Computed values

amorphous InGaZnO<sub>4</sub> (a-InGaZnO<sub>4</sub>), Ga atom (bonded to 4 O; 3.70 Å from the defect) at interstitial H (charge -1; as H on metal; nearest metals Zn at 1.6 Å, Zn at 1.7 Å, In at 3.2 Å, In at 3.2 Å and Ga at 3.3 Å) by r2SCAN meta-GGA (remark: not checked against measurements; a learned potential made the glass; usually not the lowest form at this charge; without the cell's charged background, about 0.2 eV higher per unit of positive charge; with the core hole its sign may differ) => initial-state Ga 1s core-level shift (CLS) from the mean Ga binding energy in the defect-free film 0.57 eV, initial-state ΔBE(Ga 1s) vs. the same atom without the defect 0.01 eV